Simulation summary

cyclo[C(CCH2)CHCH(O)CHCH]_ad + O_ad → cyclo[C(CCH)CHCH(O)CHCH]_ad + OH_ad on the (10-11) surface of Ru was studied in rev-vdW-DF2, where its length of the breaking C-H bond in the transition state equals 1.44 Å, its d(H–O) at the transition state for the incipient bond equals 1.25 Å, its magnitude of the TS imaginary frequency with the slab atoms held fixed equals 1540 cm^-1, its net adsorbate charge at the transition state from Bader analysis equals -2.00 e and its E_ZPE(TS) − E_ZPE(IS) equals -0.12 eV.
Within rev-vdW-DF2, the reaction Ir(acac)3* + O* → Ir(CH3C(O)CC(CH3)O)(acac)2* + OH* on Ir(111) (acac: acetylacetonate) (remark: the barrier may be far too high, as the path may not begin at the reactant's lowest pose) is found to have a length of the breaking C-H bond in the transition state of 1.41 Å, a d(H–O) at the transition state for the incipient bond of 1.22 Å, a magnitude of the TS imaginary frequency with the slab atoms held fixed of 1264 cm^-1, a net adsorbate charge at the transition state from Bader analysis of -0.74 e and an E_ZPE(TS) − E_ZPE(IS) of -0.12 eV.
the loss of one H atom from adsorbed CH3C(CH2)CH3 to the Mo(321) surface, leaving CH3C(CH2)CH2* and H* was studied in rev-vdW-DF2, where its length of the breaking C-H bond in the transition state equals 1.47 Å, its magnitude of the TS imaginary frequency with the slab atoms held fixed equals 877 cm^-1, its net adsorbate charge at the transition state from Bader analysis equals -0.68 e and its E_ZPE(TS) − E_ZPE(IS) equals -0.13 eV.
Within rev-vdW-DF2, the reaction Rh(EtCp)(cod)* → Rh(cyclo[C(CHCH3)CHCHCHCH])(cod)* + H* on Rh(111) precovered with 1.3 (EtCp) per nm² (1.57 nm² cell, cod: 1,5-cyclooctadiene) is found to have a length of the breaking C-H bond in the transition state of 1.43 Å, a magnitude of the TS imaginary frequency with the slab atoms held fixed of 797 cm^-1, a net adsorbate charge at the transition state from Bader analysis of 0.00 e and an E_ZPE(TS) − E_ZPE(IS) of -0.18 eV.